Cl-substituted ZnSe (F-43m, 3.12% Cl occupancy on the Se site, 6.9×10²⁰ cm⁻³), periodic array of neutral dopants, at the undoped r2SCAN lattice, no spin-orbit coupling by TASK on r²SCAN geometries (remark: not checked against measurements; the sampled k-points may miss some valleys) -> penetration of the Fermi level into the conduction band 1.006 eV